* Σ17(410) CSL boundary of Cu: r²SCAN (VASP, on a learned potential's structure, cutoff ev: 450, mesh ang: 45) grain boundary energy 0.979 J/m^2
* Σ = 13 (134) boundary in molybdenum: r²SCAN (our DFT code, on a learned potential's structure, mesh ang: 45) grain boundary energy 1.965 J/m^2
* a (11-23) grain boundary in Ru: DFT (r2SCAN) grain boundary energy 1.87 J/m^2, excess volume ΔV/A 0.291 Å, grain boundary specific resistivity 0.654 fΩ m²